First-principles data

Within r2SCAN-D4//PBE0-D3(BJ), the gas-phase reaction AsHMe2 → AsMe2 + H is found to have an enthalpy of bond dissociation at 298 K of 294.1 kJ/mol.
Within r2SCAN with semicore states, a Zn atom (bonded to 4 O at 1.97 to 2.08 Å) in amorphous indium-zinc oxide (1:3 In:Zn) (quenched structure 2, no defects) (remark: such values missed their lab check; a learned potential made the glass) is found to have a ⁶⁷Zn quadrupolar coupling constant C_Q of 15.0 MHz.
Within ωB97X-D3(BJ), the reactant complex of the gas-phase oxidative addition Mo(CH2CHCH2)Cp(CO) + NH3 → MoH(CH2CHCH2)(NH2)Cp(CO) (in the singlet electronic state) is found to have a N–H separation for the bond that undergoes scission in the reaction of 1.01 Å, a Mayer bond order of the N–H bond broken in the reaction of 0.97, a separation of the molybdenum and nitrogen atoms between which the reaction forms a bond of 2.28 Å, a Mo-N Mayer bond order (bond formed by the reaction) of 0.39, a separation of the molybdenum and hydrogen atoms between which the reaction forms a bond of 2.78 Å and a Mo-H Mayer bond order (bond formed by the reaction) of 0.00.
Within rev-vdW-DF2, SiClCH2CHCH2* → CH2CHCH2* + SiCl* on Si-terminated NiSi2(111) (remark: this method missed its lab check) is found to have an E$_{a}$ from the adsorbed reactant of 0.70 eV.
An In atom (bonded to 6 O; 3.68 Å from the defect) at interstitial H (charge -1; as H on metal; nearest metals In at 1.8 Å, In at 2.0 Å, Ga at 2.4 Å, In at 2.9 Å and In at 3.5 Å) in amorphous indium-gallium oxide (3:1 In:Ga) was studied in HSE06 on r2SCAN geometries (remark: such values missed their lab check, which had only other elements; a learned potential made the glass; usually not the lowest form at this charge; includes a lasting rearrangement of the glass), where its ¹¹⁵In NMR quadrupolar coupling parameter C_Q equals 120 MHz.
Within PBEsol on HSE06 geometries, the germanium-vacancy pair ($\mathrm{Ge_{Al}}$–$\mathrm{V_{Al}}$) in corundum (Al$_{2}$O$_{3}$) (charge 0, spin 1, about C1 symmetry, nucleus: Al with 6 O at 1.82 to 1.99 Å, 1.94 Å from the atom with the most spin) (remark: the ground state is unsure; the isotropic part lacks core polarization) is found to have an isotropic hyperfine parameter a for ²⁷Al of -8.82 MHz and a ²⁷Al anisotropic hyperfine constant b (A∥ = a + 2b) of 0.41 MHz.
Within HSE06-D3(BJ)//r2SCAN+rVV10, the reaction H* + H* → H2(g) (recombinative desorption) with one atom from each of two neighbouring top atoms that aren't dimerised (SiH-H and SiH-H) on H-covered Ge(001)-2×1, with its top layer of Si (slab model with a 2.56 nm² lateral cell) (remark: r2SCAN+rVV10 missed its lab check on barriers; a lower path may exist) is found to have an E$_{act}$ of 2.69 eV and a reverse reaction barrier relative to the adsorbed product state of 2.44 eV.
A magnesium–oxygen divacancy ($\mathrm{V_{Mg}}$–$\mathrm{V_{O}}$) in periclase (MgO) (charge -1, spin 1/2, about C4v symmetry, nucleus: O with 6 Mg at 2.09 to 2.14 Å, 2.09 Å from the atom with the most spin, mean of 4 alike) was studied in HSE, where its p-orbital spin population in the atom's PAW sphere equals 0.016 electrons.
Al on Si's site in HfSiO4 in I41/amd (net spin 1 μB at charge 0 and 0 μB at charge -1) was studied in DD-r2SCAN (remark: the same atoms are lower as another defect), where its (0/-1) CTL above the VBM equals 1.45 eV and its (0/-1) CTL below the CBM equals 7.14 eV.
An In atom (neighbours O at 2.11, 2.13, 2.15 and 2.25 Å; H at 1.85 Å; nearest metal Ga at 3.20 Å; 1.65 Å from the defect) at an O vacancy holding one H (charge -1; as H on metal; the missing O was bonded to 4 In; nearest metals In at 1.7 Å, In at 2.2 Å, In at 2.3 Å, In at 2.6 Å and In at 3.7 Å) in amorphous mixed oxide of indium, gallium and zinc in the atomic proportions 5:1:6 was studied in LAK ΔSCF on r2SCAN geometries (remark: not checked against measurements; a learned potential made the glass; it may ionize in a larger cell; metals trap two of the electrons, and in HSE06 such forms are almost never as stable as charge +1; without the cell's charged background, about 0.2 eV higher per unit of positive charge), where its core-electron binding energy shift ΔCEBE of In 3d from the In mean in the defect-free film equals 0.12 eV.
the surface reaction IrF$_{2}$_ads → IrF_ads + F_ads on single-crystal Ir(211) was studied in RPBE//rev-vdW-DF2 (remark: this method puts whole depositions too far uphill), where its Δ$_{r}$E for separately adsorbed species equals -0.89 eV.
Within r2SCAN-D4//PBE0-D3(BJ), the gas-phase reaction BF3 + H2O → BF2(OH) + HF (remark: not checked against measurements; the barrier from the reactants' complex may be much higher) is found to have a one-step activation enthalpy at 298 K relative to the separated reactants of 51.5 kJ/mol.
Within RPBE, substitutional Ta on Al sites at the Σ3 (112)[1$\bar{1}$0] STGB in CsCl-structured RuAl (segregant areal density 1.15 nm^-2) (remark: not checked against measurements) is found to have a segregation energy at the most favorable site relative to the corresponding bulk RuAl site, negative if segregating of -0.15 eV.
Within r²SCAN, a Zn atom (neighbours O at 1.90, 1.94 and 1.96 Å; nearest metal Ga at 2.97 Å; 3.85 Å from the defect) at an O vacancy (charge +1; the missing O was bonded to 1 Ga and 3 Zn; nearest metals Ga at 2.0 Å, Zn at 2.1 Å, Zn at 2.3 Å, Zn at 2.4 Å and Zn at 3.5 Å) in amorphous gallium-zinc oxide (1:2 Ga:Zn) (remark: not checked against measurements; a learned potential made the glass; the isotropic part lacks core polarization; this form is never the stable one in HSE06) is found to have an isotropic ⁶⁷Zn hyperfine coupling constant of 19.1 MHz, a smallest-magnitude ⁶⁷Zn A-tensor principal component of 18.5 MHz, a principal ⁶⁷Zn hyperfine coupling constant of intermediate magnitude of 18.8 MHz and a largest-magnitude principal value of the ⁶⁷Zn hyperfine tensor of 20.0 MHz.
a normal As-As bond close to the interface between Al$_{2}$O$_{3}$ and the As-terminated In$_{0.5}$Ga$_{0.5}$As(001) surface (1.2 Å into the In0.5Ga0.5As from interface 1, the upper As-terminated (001) face of In0.5Ga0.5As against Al2O3, total charge 0, reaction: among the atoms of As-As + H2O, a step that breaks As-Al and O-H and forms As-H) was studied in r2SCAN + harmonic transition-state theory (remark: one path at one site in one model; a more direct path may be much lower; only H's modes are counted; no tunnelling; not checked against measurements), where its forward H/D kinetic isotope effect at 125 °C equals 5.0, its forward H/D kinetic isotope effect at 400 °C equals 2.7, its KIE (k$_{H}$/k$_{D}$) of the reverse reaction at 125 °C equals 2.2 and its KIE (k$_{H}$/k$_{D}$) of the reverse reaction at 400 °C equals 1.7.
Within HSE06 ΔSCF on HSE06+D3(BJ) geometries, an S atom (bonded to 3 Mo at 2.38 to 2.39 Å; 1.6 Å into the monolayer MoS2 from the interface) in a stack of amorphous HfO$_{2}$/monolayer MoS$_{2}$ stack (remark: atoms' shifts narrowly missed their lab check; one small model of the interface) is found to have a core-level S 2p binding-energy shift (relative to the mean line inside the monolayer MoS2) of 0.00 eV.
Within scalar-relativistic CCSD(T), an isolated pair of neutral Ti and Ga atoms (lowest electronic state found, spin-unrestricted) (remark: unlike r2SCAN's) is found to have a difference between the numbers of majority- and minority-spin electrons at 0.45 Å of 1 and a difference between the numbers of majority- and minority-spin electrons at 1.8 Å of 1.
Within LAK on r2SCAN geometries, an H atom (neighbours Ga at 1.59 Å (which has 3 O), Ga at 1.86 Å (3 O); nearest O at 2.35 and 2.47 Å) at an O vacancy holding one H (charge 0; as H on metal; the missing O was bonded to 3 Ga; nearest metals Ga at 1.8 Å, Ga at 1.9 Å, Ga at 2.3 Å, Ga at 2.9 Å and Ga at 3.3 Å) in amorphous gallium-zinc oxide (5:1 Ga:Zn) (remark: a learned potential made the glass; this form is never the stable one in HSE06) is found to have a s-projected atomic spin population (PAW sphere) of 0.000 electrons.
Tricarbonyl(1,3-cyclohexadiene)ruthenium adsorbed on β-phase Si$_{3}$N$_{4}$(0001) covered by 6.0 OH and 6.0 NH per nm² (1.50 nm² of surface per supercell) was studied in transition-state theory on optB88-vdW//r2SCAN+rVV10 (remark: not checked against measurements; the slab has a lower form), where its activation energy for molecular desorption from the Arrhenius equation at 250 °C equals 0.66 eV, its log10 k$_{des}$ (k$_{des}$ in s⁻¹) for desorption of the intact molecule at 150 °C equals 10.1, its log10 k$_{des}$ (k$_{des}$ in s⁻¹) for desorption of the intact molecule at 250 °C equals 11.6 and its log10 k$_{des}$ (k$_{des}$ in s⁻¹) for desorption of the intact molecule at 350 °C equals 12.6.
Within r²SCAN, amorphous Cu$_{50}$Ta$_{50}$ with one Ta atom replaced by Si (averaged over sites) (remark: not checked against measurements; a learned potential made the glass; only 1 site gave a value; sites were chosen for an easy hop of the host's atom) is found to have a binding energy to a neighboring Ta vacancy (positive = attractive) of -0.35 eV and a hopping barrier to a neighbouring vacant Ta site of 0.53 eV.
Within RPBE//rev-vdW-DF2, Ru(hfac)(CO)$_{2}$* → Ru(CO)$_{2}$* + hfac* on the Ru(0001) surface (hfac: hexafluoroacetylacetonate) (remark: the saddle has no imaginary mode on a rigid slab; the barrier may be too low, as DFT didn't follow the whole path) is found to have an E$_{a}$ from the adsorbed reactant of 0.54 eV.
Within PBEsol on r2SCAN+rVV10 geometries, a vacuum-separated HfO$_{2}$ (010) slab containing 6 cation layers and constructed from the monoclinic structure (space group P21/c) (1 × (O → NH) per face per cell, cell area 26 Å²) (remark: not checked against measurements) is found to have a surface energy per unit area (mean of both faces, relative to the crystal and free NH3 and H2O at 0 K) of 2.10 J/m², an excess energy over the bulk monoclinic (P21/c) polymorph and free NH$_{3}$ and H$_{2}$O molecules at 0 K of 576.5 meV per cation and a reaction energy relative to the bare film per O replaced by NH, with NH$_{3}$ consumed and H$_{2}$O released (negative if favorable) of 1.028 eV.
Within ωB97M-V//r2SCAN+rVV10, the reaction SiMe3(NMe2) → SiMe3* + NMe2* (opening one of the surface's Si-Si bonds; SiMe3(NMe2) = (dimethylamino)trimethylsilane) on H-passivated Si(100)-2×1 with each dimer atom bonded to one H (1.18 nm² of surface per supercell) (remark: r2SCAN+rVV10 missed its lab check on barriers) is found to have an E$_{TS}$ − E$_{IS}$, with the adsorbed state as initial state (IS) of 2.02 eV and an E$_{TS}$ relative to the separated reactants of 1.49 eV.
An O atom (bonded to 3 In; 2.68 Å from the defect) at an O vacancy (charge +2; the missing O was bonded to 3 In; nearest metals In at 2.5 Å, In at 2.9 Å, In at 3.2 Å, In at 3.6 Å and In at 3.8 Å) in amorphous In$_{2}$O$_{3}$ was studied in r²SCAN (remark: not checked against measurements; a learned potential made the glass; includes a lasting rearrangement of the glass; without the cell's charged background, about 0.2 eV higher per unit of positive charge; with the core hole its sign may differ), where its O 1s BE shift (initial state only) vs. mean O BE of the defect-free film equals -0.31 eV and its initial-state contribution to the O 1s binding energy shift, referenced to the same atom with no defect present equals 0.18 eV.
a free pair of neutral boron and aluminum atoms (lowest-lying state found, classical elastic scattering, repulsive part of the interaction, vs. relative kinetic energy) was studied in scalar-relativistic CCSD(T) (remark: not checked against measurements), where its momentum transfer cross-section σ$_{mt}$ at a collision energy of 100 eV equals 1.69 Å², its momentum transfer cross-section σ$_{mt}$ at a collision energy of 300 eV equals 0.810 Å², its momentum transfer cross-section σ$_{mt}$ at a collision energy of 1000 eV equals 0.319 Å² and its momentum transfer cross-section σ$_{mt}$ at a collision energy of 3000 eV equals 0.105 Å².
Within DD-r2SCAN + one-dimensional multiphonon theory with HSE06 coupling, Y on Al's site next to a vacancy of Al in wurtzite AlN in P63mc (net spin 2 μB at charge -1 and 1 μB at charge -2, in a metastable form at charge -1) (remark: the carrier changes its orbital on the way; from an extrapolated curve; other routes probably dominate; such values missed their lab check badly, and real capture can be far faster) is found to have a hole trapping cross-section at room temperature, direct multiphonon mechanism, trap charge -2 before capture of 6.8e-22 cm².
the attack of HF(aq) that breaks the Si–N bond of Si(NH$_{2}$)$_{2}$F-NHSiH$_{3}$ (a cluster representing silicon nitride) (1 further explicit water, etchant at 1 mol/L, associative path) was studied in ωB97M-V/SMD//B3LYP-D4 (remark: this method missed its lab check), where its Gibbs free energy of the product complex relative to the separated reactants at 25 °C equals -80.8 kJ/mol.
Within ωB97X-D3(BJ), gaseous HfHF3⁻ (doublet, anion of: trifluorohydridohafnium) is found to have a zero-point vibrational energy of 0.277 eV, an ω$_{min}$ (harmonic) of 89 1/cm and a harmonic wavenumber of the highest-frequency mode of 1502 1/cm.
SiF$_{3}$N(CH$_{3}$)$_{2}$* → N(CH$_{3}$)$_{2}$* + SiF$_{3}$* on Si-terminated tetragonal MoSi$_{2}$(112) was studied in harmonic transition-state theory on r2SCAN+rVV10//rev-vdW-DF2 (remark: the same calculation in rev-vdW-DF2 missed its lab check on barriers), where its log10 of the rate constant of the forward reaction in s⁻¹ at 200 °C equals 4.5, its log10 of the rate constant of the forward reaction in s⁻¹ at 300 °C equals 5.8, its log10 of the rate constant of the forward reaction in s⁻¹ at 400 °C equals 6.7, its log10 of the site-normalized backward rate constant in s⁻¹ at unit coverages, 300 °C equals -0.5 and its log10 of the reactive sticking coefficient at 300 °C equals -4.3.
Within DD-r2SCAN, interstitial F in monoclinic ZrO2 in P21/c (net spin 1 μB at charge 0 and 0 μB at charge -1, in a metastable form at charge -1) is found to have a (0/-1) CTL above the VBM of 2.12 eV and a (0/-1) CTL below the CBM of 3.89 eV.
Within ωB97M-V/SMD//B3LYP-D4, the first intermediate in the aqueous cleavage of the Si-C bond of SiF3-CH2SiH3 (a cluster model of SiC or SiCO) by HF2⁻ (3 further explicit waters, etchant at 1 mol/L, associative path; at this point: adduct) is found to have a Si-C Wiberg bond order (bond to the leaving group) of 0.76, an IAO partial charge of the central Si of 1.95 e and a partial charge on the leaving carbon from intrinsic atomic orbital analysis of -1.13 e.
a free-standing HfO$_{2}$ slab (parent phase: polar orthorhombic Pca21, orientation: (001), cation layers: 6) (polar axis along c, 1×2 supercell (52 Å²) with 2 OH⁻ adsorbed on the positive surface and 2 H⁺ on the negative surface, 2 Al substituting for Hf and 1 oxygen vacancy, dopants in the outermost cation layer of the positive polar surface) was studied in r2SCAN on r2SCAN+rVV10 geometries (remark: the same calculation in r2SCAN+rVV10 missed its lab check; includes a lasting rearrangement of the host; the doped film is only metastable with the dopants in the middle), where its E$_{seg}$ (referenced to the film center, negative if favorable) equals -0.709 eV per Al.